First-principles data

With r²SCAN, we obtain for PbTi2O6 [Pbcn] a bulk modulus B of 187 GPa. Calculations on Rb2SiS3 [No. 12] with AMSET without the carriers' screening of phonons (r2SCAN's bands fitted to HSE06's, with spin-orbit coupling) yield a fraction of hole scattering due to polar phonons in the pure crystal at 600 K of 97 %, a thermoelectric power factor (PF) anisotropy ratio, best/worst axis, with hole doping optimized for the best axis (AMSET, T = 600 K) of 3.4, a p-type PF_max (AMSET, best axis, 600 K) of 0.5 μW/(cm K²), an AMSET-predicted p-type electrical conductivity at a carrier density of 10¹⁹ cm⁻³ and T = 600 K of 0.00 S/cm and a μ_p from AMSET at 600 K and 10¹⁹ holes/cm³ of 0.0 cm²/Vs. Calculations on Ti2VO5 [No. 15] with r2SCAN+U, from the elastic constants yield a polycrystalline longitudinal sound velocity of 8.30 km s⁻¹, a shear-wave speed in the polycrystal of 4.41 km s⁻¹ and a Debye temperature (T_D) derived from the elastic tensor of 665 K. Calculations on the (10-11) Y5Ga3 surface [No. 193] with r²SCAN yield a surface energy σ of 1.16 J/m^2. Calculations on SrAlRuO5 [C2/c] with r²SCAN yield a cell volume per atom of 12.6 Å³ per atom. With r²SCAN, we obtain for WMo2O6 [No. 136] (remark: without scattering by electrons or spins) an a-axis lattice thermal conductivity at 300 K (r2SCAN, phonon BTE) of 6.63 W/m·K, a κ_L along b at 300 K (r2SCAN, phonon BTE) of 6.63 W/m·K, a c-axis lattice thermal conductivity at 300 K from the Boltzmann transport equation with r2SCAN of 4.19 W/m·K, a κ_L (avg., isotopically pure, 300 K, r2SCAN-BTE) of 5.86 W/m·K and a largest eigenvalue of κ_lat (r2SCAN, phonon BTE, T = 300 K) of 6.63 W/m·K. Calculations on Ag2CdSiTeS3 [Cm] with r²SCAN yield a calculated band-gap energy of 0.95 eV. Calculations on Cu2GaAlO4 [No. 164] with Boltzmann equation in r2SCAN yield a wave-like tunneling fraction of the lattice thermal conductivity at 300 K from the Boltzmann transport equation with r2SCAN of 1.00 %, a r2SCAN Boltzmann-transport lattice thermal conductivity anisotropy (highest/lowest direction) at 300 K of 1.61, a r2SCAN BTE phonon thermal conductivity κ_ph in the direction of poorest heat conduction at 300 K of 32.56 W/m·K, an average relative linewidth ⟨Γ/ω⟩ at 300 K from the r2SCAN phonon Boltzmann equation of 1.80 % and a lattice thermal conductivity (κ_xx + κ_yy + κ_zz)/3 at 300 K in r2SCAN of 39.2 W/m·K. Calculations on a (0 0 1)-oriented surface of nickel(II) tellurite (NiTeO3) [No. 62] with r2SCAN+U yield a surface energy σ of 0.43 J/m^2. Calculations on U3P2S [No. 164] with r²SCAN yield a net magnetic moment μ of 1.35 μ_B/atom. With r2SCAN+U, we obtain for tetragonal PbTiO3 [P4mm] a net magnetic moment μ of 0.00 μ_B/atom. With r2SCAN+rVV10, we obtain for Y2CuTe [No. 63] a formation energy per atom of -0.88 eV/atom.